{"compound": "rhombohedral Hf2AsP", "space_group": "R3m", "system": "neutral carbon in an interstitial position (C_i), 52 atoms per supercell, pure elements as reference", "method": "TM", "remark": "doubtful: it includes the strain energy of another functional's geometry", "defect formation enthalpy ΔH_f [eV]": 2.6}
{"compound": "tetragonal ScMnFeB2", "space_group": "I-4m2", "system": "neutral nitrogen in an interstitial position (N_i), 25 atoms per supercell, pure elements as reference", "method": "hybrid DFT (HSE06)", "remark": "doubtful: it includes the strain energy of another functional's geometry", "defect formation enthalpy ΔH_f [eV]": 0.5}
{"compound": "tetragonal Hg2Zn2Se3Te", "space_group": "P-4m2", "system": "neutral fluorine in an interstitial position (F_i), 32 atoms per supercell, pure elements as reference", "method": "DFT (PBEsol)", "defect formation enthalpy ΔH_f [eV]": -1.7}
{"compound": "hexagonal LaH3O3", "system": "neutral vacant oxygen site (VO), 28 atoms per supercell, pure elements as reference", "method": "mBEEF", "remark": "doubtful: it includes the strain energy of another functional's geometry", "defect formation enthalpy ΔH_f [eV]": 4.1}
{"compound": "rhombohedral Zn3Ga2Se6", "space_group": "R3", "system": "neutral vacant zinc site (VZn), 44 atoms per supercell, pure elements as reference", "method": "r2SCAN+D4", "defect formation enthalpy ΔH_f [eV]": 3.0}
{"compound": "triclinic In5Al2Sb7", "space_group": "P1", "system": "neutral vacant indium site (VIn) (site 3 of 3), 42 atoms per supercell, pure elements as reference", "method": "PBEsol+D3(BJ)", "remark": "doubtful: it includes the strain energy of another functional's geometry", "defect formation enthalpy ΔH_f [eV]": 2.7}
{"compound": "ZrTi4Fe5", "space_group": "P4/mmm", "system": "neutral Zr vacancy, 40-atom cell, from the pure elements", "method": "BEEF-vdW", "remark": "doubtful: it includes the strain energy of another functional's geometry", "defect formation enthalpy ΔH_f [eV]": 2.8}
{"compound": "HfTiSSe3", "system": "neutral titanium on the hafnium site (TiHf) in a sheet, 36 atoms per supercell, pure elements as reference", "method": "DFT (r2SCAN)", "defect formation enthalpy ΔH_f [eV]": 0.7}
{"compound": "hexagonal NbWIr6", "space_group": "P-6m2", "system": "neutral vacant iridium site (VIr) (site 1 of 2), 24 atoms per supercell, pure elements as reference", "method": "SG4", "remark": "doubtful: it includes the strain energy of another functional's geometry", "defect formation enthalpy ΔH_f [eV]": 3.3}
{"compound": "triclinic Cs2Ag2ZrS3Se", "space_group": "P1", "system": "neutral oxygen in an interstitial position (O_i), 36 atoms per supercell, pure elements as reference", "method": "MACE-MPA-0 (machine-learned potential)", "defect formation enthalpy ΔH_f [eV]": -1.4}
{"compound": "rhombohedral Al5As3Sb2", "space_group": "R3m", "system": "neutral vacant arsenic site (VAs) (site 2 of 3), 40 atoms per supercell, pure elements as reference", "method": "mBEEF", "remark": "doubtful: it includes the strain energy of another functional's geometry", "defect formation enthalpy ΔH_f [eV]": 4.5}
{"compound": "tetragonal Mg2PdAu4Zn", "space_group": "P4/mmm", "system": "neutral palladium on the gold site (PdAu), 32 atoms per supercell, pure elements as reference", "method": "mBEEF", "remark": "doubtful: it includes the strain energy of another functional's geometry", "defect formation enthalpy ΔH_f [eV]": -0.2}
{"compound": "monoclinic TaRu5", "space_group": "C2/c", "system": "neutral ruthenium on the tantalum site (RuTa), supercell size: 36 atoms, chemical potential limit: Ru-rich", "method": "AM05", "remark": "doubtful: it includes the strain energy of another functional's geometry", "defect formation enthalpy ΔH_f [eV]": 0.6}
{"compound": "hexagonal Ti4InSbN2", "space_group": "P-6m2", "system": "neutral nitrogen interstitial (N_i), 32 atoms per supercell, pure elements as reference", "method": "PET-OMAD-S (machine-learned potential)", "defect formation enthalpy ΔH_f [eV]": 0.0}
{"compound": "orthorhombic Sn3Si2", "space_group": "Imma", "system": "neutral vacant silicon site (VSi) (site 2 of 2), supercell size: 30 atoms, chemical potential limit: Sn-rich", "method": "r2SCAN+rVV10", "defect formation enthalpy ΔH_f [eV]": 2.3}
{"compound": "CaSc2In9", "space_group": "P4/mmm", "system": "neutral Ca interstitial, 24-atom cell, from the pure elements", "method": "PET-OMAD-S (machine-learned potential)", "defect formation enthalpy ΔH_f [eV]": 2.2}
{"compound": "tetragonal Pb4Se3Te", "space_group": "I4/mmm", "system": "neutral tellurium interstitial (Te_i), 32 atoms per supercell, pure elements as reference", "method": "PET-MAD-S 1.6 (machine-learned potential)", "defect formation enthalpy ΔH_f [eV]": 2.0}
{"compound": "SrAg2RhF8", "space_group": "P2/m", "system": "neutral Ag vacancy, 36-atom cell, from the pure elements", "method": "r2SCAN+D3(BJ)", "remark": "doubtful: it includes the strain energy of another functional's geometry", "defect formation enthalpy ΔH_f [eV]": 1.4}
{"compound": "hexagonal Ti5In", "space_group": "P-62m", "system": "neutral vacant titanium site (VTi) (next to 2 In and 10 Ti), supercell size: 36 atoms, chemical potential limit: In-rich", "method": "DFT (LDA)", "remark": "doubtful: it includes the strain energy of another functional's geometry", "defect formation enthalpy ΔH_f [eV]": 2.0}
{"compound": "monoclinic CrHg5O6", "space_group": "C2/c", "system": "neutral vacant oxygen site (VO) (site 3 of 3), 24 atoms per supercell, pure elements as reference", "method": "WC", "defect formation enthalpy ΔH_f [eV]": 1.5}
{"compound": "monoclinic In2GaSe3", "space_group": "C2/m", "system": "neutral gallium on the indium site (GaIn) (next to 1 In and 3 Se), 36 atoms per supercell, pure elements as reference", "method": "r2SCAN+D3(BJ)-ATM", "remark": "doubtful: it includes the strain energy of another functional's geometry", "defect formation enthalpy ΔH_f [eV]": 0.0}
{"compound": "tetragonal IrRhIn2", "space_group": "P4/mmm", "system": "neutral rhodium on the indium site (RhIn), 32 atoms per supercell, pure elements as reference", "method": "DFT (r2SCAN)", "defect formation enthalpy ΔH_f [eV]": 1.5}
{"compound": "rhombohedral BaAg3Te3", "space_group": "R-3", "system": "neutral vacant tellurium site (VTe), 28 atoms per supercell, pure elements as reference", "method": "PET-OMat-S (machine-learned potential)", "defect formation enthalpy ΔH_f [eV]": 0.4}
{"compound": "rhombohedral Sr2Rh3Pt", "space_group": "R-3m", "system": "neutral vacant strontium site (VSr), 24 atoms per supercell, pure elements as reference", "method": "OFR2", "remark": "doubtful: it includes the strain energy of another functional's geometry", "defect formation enthalpy ΔH_f [eV]": 3.1}
{"compound": "orthorhombic CsRbC2", "space_group": "Pnma", "system": "neutral cesium on the rubidium site (CsRb), 32 atoms per supercell, pure elements as reference", "method": "r2SCAN+D3(BJ)-ATM", "remark": "doubtful: it includes the strain energy of another functional's geometry", "defect formation enthalpy ΔH_f [eV]": 0.1}
{"compound": "SiGe", "space_group": "P4122", "system": "neutral Ge vacancy, 64-atom cell, Si-rich", "method": "DFT (PBEsol)", "defect formation enthalpy ΔH_f [eV]": 3.0}
{"compound": "trigonal HfTa2Nb3C6", "space_group": "P3m1", "system": "neutral vacant tantalum site (VTa) (site 1 of 2), 48 atoms per supercell, pure elements as reference", "method": "hybrid DFT (HSE06)", "remark": "doubtful: it includes the strain energy of another functional's geometry", "defect formation enthalpy ΔH_f [eV]": 6.2}
{"compound": "monoclinic GeSi13C2", "space_group": "Cm", "system": "neutral oxygen in an interstitial position (O_i), 32 atoms per supercell, pure elements as reference", "method": "hybrid DFT (HSE06)", "remark": "doubtful: it includes the strain energy of another functional's geometry", "defect formation enthalpy ΔH_f [eV]": -3.1}
{"compound": "cubic Sc2Rh6B", "space_group": "Fm-3m", "system": "neutral vacant rhodium site (VRh), 36 atoms per supercell, pure elements as reference", "method": "PET-OMAD-S (machine-learned potential)", "defect formation enthalpy ΔH_f [eV]": 2.0}
{"compound": "tetragonal Ba4Mg5La", "space_group": "P4/mmm", "system": "neutral vacant barium site (VBa) (8-fold site), 40 atoms per supercell, pure elements as reference", "method": "DFT (PBEsol)", "defect formation enthalpy ΔH_f [eV]": 1.3}
{"compound": "Sc3MoN4", "space_group": "P2/c", "system": "neutral Mo vacancy, 32-atom cell, from the pure elements", "method": "DFT (r2SCAN)", "defect formation enthalpy ΔH_f [eV]": 3.1}
{"compound": "hexagonal SrNb6Sn6", "space_group": "P6/mmm", "system": "neutral niobium on the tin site (NbSn) (site 3 of 3), 26 atoms per supercell, pure elements as reference", "method": "MACE-MPA-0 (machine-learned potential)", "defect formation enthalpy ΔH_f [eV]": 2.1}